Compound & Symmetry & Method & Result \\
\hline
orthorhombic FeAlSi$_2$ & Cmcm & DFT-r2SCAN & density 4.50 g/cm3; formation energy ΔE$_{cp}$ relative to the most competing phases 66 meV atom⁻¹; cohesive energy 4.56 eV per atom; density of states at the Fermi energy 0.37 per eV per atom \\
triclinic Zr$_3$O$_7$ & P$\bar{1}$ & r2SCAN+rVV10 & density 5.50 g/cm3; formation energy ΔE$_{cp}$ relative to the most competing phases 68 meV atom⁻¹; cohesive energy 7.15 eV per atom \\